Simulation summary

Sc5AsTe5 (C2/m) was studied in r²SCAN, where its a equals 12.94 Å, its b lattice parameter equals 5.806 Å and its c-axis length equals 8.165 Å. Within r2SCAN+D3(BJ), In3GaSe2S2 (P3m1) is found to have an a of 3.872 Å and a c-axis length of 32.92 Å. BeZn2Te3 (100) (Imm2) (film 10.4 angstroms in thickness) was studied in GGA-PBEsol, where its electron affinity equals 3.49 eV. Within HSE, a neutral Se-on-S antisite (Se_{S}) in Zn4SSe3 (I-42m) (32-atom supercell, elemental reference states) (remark: doubtful: it includes the strain energy of another functional's geometry) is found to have an energy of formation of 0.20 eV. Ag at the Al position (Ag_{Al}) in 211 MAX phase V2AlC (1-in-8 replacement) was studied in vdW-DF2 (remark: doubtful: it includes the strain energy of another functional's geometry), where its substitution energy E_sub equals 1.49 eV. A neutral Pd-on-Cu antisite in Pd2CuIn (I4/mmm) (32-atom cell) was studied in r2SCAN+SOC, where its density of states N(E) averaged over approximately EF ± 0.4 eV equals 0.263 states/eV per atom. Within GAM, C substituting for N (site 1 of 2) in ScZr5N6 (C2/m) (1 in 18) is found to have a density of states N(E) averaged over approximately EF ± 0.4 eV of 0.305 states/eV per atom. Within r²SCAN, neutral N at an interstitial site (N_{i}) in Ag3Sn (P63/mmc) (24-atom supercell) is found to have a density of states N(E) averaged over approximately EF ± 0.4 eV of 0.275 states/eV per atom. Sc2Zr2Ti3MnP4 (Cmm2) was studied in SevenNet-l3i5 (machine-learned potential), where its volume per atom equals 16.1 Å³/atom. Au at the Ni position (Au_{Ni}) in Cr3Ni (Pm-3n) (1-in-8 replacement) was studied in PET-OMat-S (machine-learned potential), where its substitution energy E_sub equals 1.16 eV. Ti at the Ta position (Ti_{Ta}) in Li2TaBiO6 (R3) (1-in-4 replacement) was studied in GGA-PBEsol, where its net magnetic moment of the simulation cell (spin only) equals 1 Bohr magnetons and its maximum site-projected spin moment equals 0.170 Bohr magnetons. TaFe4Al3 (P4/mmm) was studied in r²SCAN, where its density of states N(E) averaged over approximately EF ± 0.4 eV equals 0.655 states/eV per atom, its spin polarization near the Fermi level equals -21.63 % and its maximum site-projected spin moment equals 2.048 Bohr magnetons. BaPtZn3 (010) (Cmc21) (film 6.0 angstroms in thickness) was studied in GGA-PBEsol, where its density of states N(E) averaged over approximately EF ± 0.2 eV equals 0.572 states/eV per atom. Sb at the S position (Sb_{S}) in chalcopyrite CuGaS2 (1-in-16 replacement) was studied in r²SCAN, where its substitution energy E_sub equals 2.41 eV. Within r²SCAN, the (110) surface of V3CoNi2 (P4/mmm) (8.9 Å film) is found to have a surface energy per unit area of 2.92 J/m2. Within DFT-LDA, Pd3Au2Al (010) (Cmmm) (film 6.2 angstroms in thickness) (remark: doubtful: it includes the strain energy of another functional's geometry) is found to have a surface energy per unit area of 2.02 J/m2.